DFT results

dissociation of adsorbed CH$_{3}$C(CH$_{3}$)OH into adsorbed CH$_{3}$C(CH$_{2}$)OH and H on Mo(110) by rev-vdW-DF2 (remark: this method missed its lab check) → E$_{a}$ from the adsorbed reactant 0.33 eV
AlHCl2(a) → AlCl2(a) + H(a) on the Ir(111) facet by r2SCAN+rVV10//rev-vdW-DF2 (remark: the same calculation in rev-vdW-DF2 missed its lab check; a bond is so stretched that an adsorbate may be little more than its pieces) → E$_{a}$ from the adsorbed reactant 0.21 eV
the reaction TiCl2* → TiCl* + Cl* on Si-terminated C54-TiSi2(111) by rev-vdW-DF2 (remark: this method missed its lab check) → E$_{a}$ from the adsorbed reactant 0.42 eV
dissociation of adsorbed CH$_{3}$Cl into adsorbed CH$_{3}$ and Cl on Ru(0001) by r2SCAN+rVV10//rev-vdW-DF2 (remark: the same calculation in rev-vdW-DF2 missed its lab check) → E$_{a}$ from the adsorbed reactant 0.63 eV, apparent activation barrier, referenced to the gas-phase reactant -0.17 eV
surface reaction CH$_{3}$NH$_{2}$* → CH$_{3}$NH* + H* on the Ni-terminated δ-Ni$_{2}$Si(100) surface (axes b < a < c) by RPBE//rev-vdW-DF2 → E$_{a}$ from the adsorbed reactant 1.63 eV, apparent activation barrier, referenced to the gas-phase reactant 0.76 eV
dissociation of adsorbed CH$_{2}$N into adsorbed CH$_{2}$ and N on Rh(111) by RPBE//rev-vdW-DF2 → E$_{a}$ from the adsorbed reactant 1.55 eV
the reaction Ta((CH3)3CN)(N(CH3)2)3(NH2)* → Ta((CH3)3CN)(N(CH3)2)2(NH2)* + N(CH3)2* on N-terminated ε-TaN(10-11) by r2SCAN+rVV10//rev-vdW-DF2 (remark: the same calculation in rev-vdW-DF2 missed its lab check) → E$_{a}$ from the adsorbed reactant 0.69 eV
surface reaction CHCHCHCHC* → CCHCHCHC* + H* on the Al-terminated γ-TiAl(110) surface by rev-vdW-DF2 (remark: this method missed its lab check) → E$_{a}$ from the adsorbed reactant 0.34 eV
SiH$_{3}$F(ads) → SiH$_{2}$F(ads) + H(ads) on tetragonal MoSi$_{2}$(110) (Mo/Si termination) by RPBE//rev-vdW-DF2 (remark: it probably has a faster way to split) → E$_{a}$ from the adsorbed reactant 0.04 eV, apparent activation barrier, referenced to the gas-phase reactant -0.64 eV
reaction SiH2I2* → SiHI2* + H* on Si-terminated CoSi2(111) precovered with 4.0 (Cp) per nm², 1.49 nm² cell by r2SCAN+rVV10//rev-vdW-DF2 (remark: the same calculation in rev-vdW-DF2 missed its lab check on clean surfaces' barriers) → E$_{a}$ from the adsorbed reactant 0.95 eV, apparent activation barrier, referenced to the gas-phase reactant 0.37 eV
elementary step CH$_{2}$OH* → HCHO* + H* at the N/Ti-terminated (100) surface of TiN by RPBE//rev-vdW-DF2 → E$_{a}$ from the adsorbed reactant 0.73 eV
dissociation of adsorbed NH$_{2}$ into adsorbed NH and H on Cu(111) by r2SCAN+rVV10//rev-vdW-DF2 (remark: the same calculation in rev-vdW-DF2 missed its lab check) → E$_{a}$ from the adsorbed reactant 1.42 eV
decomposition of adsorbed SiH$_{2}$N(C(CH$_{3}$)(NCH(CH$_{3}$)$_{2}$))(CH(CH$_{3}$)$_{2}$) to adsorbed N,N'-diisopropylacetamidinate and adsorbed SiH$_{2}$ on the silicon-terminated (111) surface of NiSi$_{2}$, iPr-amd: N,N'-diisopropylacetamidinate by rev-vdW-DF2 (remark: this method missed its lab check) → E$_{a}$ from the adsorbed reactant 0.75 eV
*CH$_{2}$C → *CHC + *H on Mo$_{3}$Si(110) (Si-terminated) by r2SCAN+rVV10//rev-vdW-DF2 (remark: the same calculation in rev-vdW-DF2 missed its lab check) → E$_{a}$ from the adsorbed reactant 1.12 eV
the reaction SiH3I* → SiH2I* + H* on Si-terminated PtSi(011) (axes b < a < c) by RPBE//rev-vdW-DF2 (remark: the reactant is unbound in this method, so this means little) → E$_{a}$ from the adsorbed reactant 0.31 eV
splitting of SiH$_{2}$CH$_{3}$* into co-products CH$_{3}$* and SiH$_{2}$* on the (110) face of tungsten by RPBE//rev-vdW-DF2 → E$_{a}$ from the adsorbed reactant 1.20 eV
NiSi(010) surface step NH$_{3}$(ad) → NH$_{2}$(ad) + H(ad) (Ni/Si-terminated, cell edges b < a < c) by r2SCAN+rVV10//rev-vdW-DF2 (remark: the same calculation in rev-vdW-DF2 missed its lab check) → E$_{a}$ from the adsorbed reactant 0.62 eV, apparent activation barrier, referenced to the gas-phase reactant -0.69 eV
elementary step CH$_{3}$N(C)CH$_{2}$CH* → CH$_{3}$N(C)CH$_{2}$C* + H* at the Al/Co-terminated (110) surface of CoAl by optB88-vdW//rev-vdW-DF2 (remark: the same calculation in rev-vdW-DF2 missed its lab check; the program warned about an electronic state) → E$_{a}$ from the adsorbed reactant 0.12 eV
reaction Mo((CH3)3CN)2(N(CH3)2)(NH)* → Mo((CH3)3CN)2(N(CH3)2)N* + H* on Mo/N-terminated β-Mo2N(001) by r2SCAN+rVV10//rev-vdW-DF2 (remark: the same calculation in rev-vdW-DF2 missed its lab check; the program warned about an electronic state) → E$_{a}$ from the adsorbed reactant 1.28 eV